Simulation summary

Task: estimate the DFT-HSE06 result for a (100)-oriented surface of Pd4Au2Cu5 (space group C2/m, No. 12) (thickness t = 12.8 Å) (remark: doubtful: it includes the strain energy of another functional's geometry).
Answer: surface energy γ 1.5 J m⁻²

Q: What does r2SCAN+D3(BJ)-ATM give for a (100)-oriented surface of BaPd2InGe (space group P4/nmm, No. 129) (thickness t = 6.7 Å)?
A: The surface energy γ is 0.9 J m⁻².

Task: estimate the DFT-PBEsol result for a (110)-oriented surface of HfV2WN2 (space group P4mm, No. 99) (thickness t = 8.7 Å).
Answer: surface energy γ 2.0 J m⁻²

Q: What does HISS give for the (100) surface of NaAlSe2 (space group I4/mcm) (7.5 Å film) (remark: doubtful: it includes the strain energy of another functional's geometry)?
A: The surface energy γ is 0.1 J m⁻².

Task: estimate the r2SCAN+D3(BJ) result for a (110)-oriented surface of Zr2Al3 (space group P4/m, No. 83) (thickness t = 4.7 Å) (remark: doubtful: it includes the strain energy of another functional's geometry).
Answer: surface energy γ 2.3 J m⁻²

Task: estimate the DFT-HSE06 result for a (10-10)-oriented surface of Rb2NaRhCl6 (space group P-3m1, No. 164) (thickness t = 12.0 Å).
Answer: surface energy γ 0.1 J m⁻²

Task: estimate the HISS result for a (010)-oriented surface of Ni2Zr2Ge3 (space group Cmcm, No. 63) (thickness t = 8.5 Å) (remark: doubtful: it includes the strain energy of another functional's geometry).
Answer: surface energy γ 1.1 J m⁻²

Task: estimate the PET-MAD-S 1.6 (machine-learned potential) result for a (100)-oriented surface of NbRh (space group Pmma, No. 51) (thickness t = 13.6 Å).
Answer: surface energy γ 2.2 J m⁻²

Q: What does DFT-HSE06 give for a (110)-oriented surface of AgBiSF2 (space group Cmcm, No. 63) (thickness t = 11.0 Å) (remark: doubtful: the cells may differ in a second way, such as a distortion that only some of them made, so their differences needn't come from the stated change)?
A: The surface energy γ is 0.1 J m⁻².

Q: What does DFT-r2SCAN give for a (100)-oriented surface of Fe3Ni2 (space group Pmna, No. 53) (thickness t = 8.0 Å)?
A: The surface energy γ is 2.3 J m⁻².

Q: What does DFT-r2SCAN give for a (10-10)-oriented surface of LaAu2AgAl2 (space group P-3m1, No. 164) (thickness t = 11.5 Å)?
A: The surface energy γ is 1.4 J m⁻².

Task: estimate the PET-MAD-S 1.6+D3(BJ) (machine-learned potential) result for a (11-20)-oriented surface of RaSnF6 (space group R-3, No. 148) (thickness t = 7.6 Å).
Answer: surface energy γ 0.4 J m⁻²